Simulation summary

Within PBEsol, the neutral point defect V$_\text{In}$ (site 1 of 2) in rhombohedral Br$_{6}$CsIn$_{2}$La in R3 (30-site supercell) (remark: doubtful: the moment doesn't fit the electron count, so bands are partly filled on this k-mesh) is found to have a total magnetization of the cell of 0.570 Bohr magnetons and a highest spin moment of any atom of 0.085 Bohr magnetons.

Within r²SCAN, the neutral point defect V$_\text{Se}$ (site 3 of 3) in monoclinic Hf$_{2}$S$_{5}$Se$_{3}$Sn$_{2}$ in Pm (24-site supercell) (remark: doubtful: the moment doesn't fit the electron count, so bands are partly filled on this k-mesh) is found to have a total magnetization of the cell of 1.335 Bohr magnetons and a highest spin moment of any atom of 0.215 Bohr magnetons.

The point defect Si$_\text{Sn}$ in cubic Gd$_{2}$O$_{7}$Sn$_{2}$ in Fd-3m (1 of 8 replaced) was studied in r²SCAN, where its total magnetization of the cell equals 56 Bohr magnetons and its highest spin moment of any atom equals 6.750 Bohr magnetons.

Within MS-PBEl, the point defect Ag$_\text{Mg}$ in rhombohedral C$_{2}$K$_{2}$MgO$_{6}$ in R-3m (1 of 4 replaced) (remark: doubtful: the moment doesn't fit the electron count, so bands are partly filled on this k-mesh) is found to have a total magnetization of the cell of 0.798 Bohr magnetons and a highest spin moment of any atom of 0.379 Bohr magnetons.

Within r²SCAN, O substituting for F (site 2 of 3) in FrY2F7 in Cmmm (1 in 21) is found to have a total magnetization of the cell of 1 Bohr magnetons and a highest spin moment of any atom of 0.896 Bohr magnetons.

The point defect Se$_\text{I}$ in a sheet of ClI$_{2}$Rh (1 of 16 replaced) was studied in PBEsol, where its total magnetization of the cell equals 1 Bohr magnetons and its highest spin moment of any atom equals 0.355 Bohr magnetons.

Within r²SCAN+rVV10, the neutral point defect F$_\text{i}$ in orthorhombic HfSe$_{4}$Ti in Imma (24-site supercell) (remark: doubtful) is found to have a total magnetization of the cell of 0.226 Bohr magnetons and a highest spin moment of any atom of 0.105 Bohr magnetons.

A neutral Sr vacancy in BaSrPBr in R3m (28-atom cell) was studied in PBEsol+D3, where its total magnetization of the cell equals 2 Bohr magnetons and its highest spin moment of any atom equals 0.520 Bohr magnetons.

Within LDA, the neutral point defect V$_\text{Sb}$ in a sheet of ClSbTe (36-site supercell) is found to have a total magnetization of the cell of 0.975 Bohr magnetons and a highest spin moment of any atom of 0.328 Bohr magnetons.

Within r²SCAN, the neutral point defect Na$_\text{In}$ (site 2 of 2) in monoclinic GeIn$_{2}$Na$_{2}$Se$_{6}$ in Cc (44-site supercell) is found to have a total magnetization of the cell of 2 Bohr magnetons and a highest spin moment of any atom of 0.341 Bohr magnetons.

The point defect Fe$_\text{Sn}$ in tetragonal O$_{4}$SnSr$_{2}$ in P4$_{2}$/ncm (1 of 4 replaced) was studied in LDA, where its total magnetization of the cell equals 3.9 Bohr magnetons and its highest spin moment of any atom equals 3.042 Bohr magnetons.

A neutral Se vacancy (site 2 of 2) in Hf5S8Se2 in P3m1 (45-atom cell) was studied in PBEsol (remark: doubtful: the moment doesn't fit the electron count, so bands are partly filled on this k-mesh), where its total magnetization of the cell equals 1.238 Bohr magnetons and its highest spin moment of any atom equals 0.397 Bohr magnetons.

The point defect Ta$_\text{Bi}$ (site 1 of 3) in nevskite (BiSe) in P-3m1 (1 of 18 replaced) was studied in SCAN+rVV10 (remark: doubtful: the moment doesn't fit the electron count, so bands are partly filled on this k-mesh), where its total magnetization of the cell equals 1.805 Bohr magnetons and its highest spin moment of any atom equals 0.922 Bohr magnetons.

The neutral point defect V$_\text{I}$ (site 2 of 3) in orthorhombic I$_{5}$KNa$_{4}$ in Immm (30-site supercell) was studied in SOGGA, where its total magnetization of the cell equals 0.998 Bohr magnetons and its highest spin moment of any atom equals 0.012 Bohr magnetons.

Within TASK, a neutral Ba vacancy (7-fold site) in Ba4BiI5 in Immm (30-atom cell) is found to have a total magnetization of the cell of 1.958 Bohr magnetons and a highest spin moment of any atom of 0.399 Bohr magnetons.

A neutral N vacancy (site 1 of 8) in ScInAl6N8 in P3m1 (64-atom cell) was studied in PBEsol (remark: doubtful), where its total magnetization of the cell equals 0.250 Bohr magnetons and its highest spin moment of any atom equals 0.021 Bohr magnetons.